compound	case	method	remark	Ge···O separation of the attacked centre and the leaving atom [Å]	distance between the attacked Ge and the F of the molecule [Å]	distance between the F of the molecule and the transferred H [Å]	interatomic distance between the departing O and the migrating H [Å]
vitreous GeO2	reaction Ge-O + HF → Ge-F + H-O of one molecule with one Ge-O bond, at one 1.76 Å bond picked as typical, with the attacked Ge bonded to O at 1.75, O at 1.76, O at 1.77 and O at 1.77 Å, and the leaving O to 2 Ge at an angle of 126° to the bond, with the molecule beside it, before it reacts	r²SCAN+rVV10	a learned potential made the glass	1.77	2.58	0.98	3.34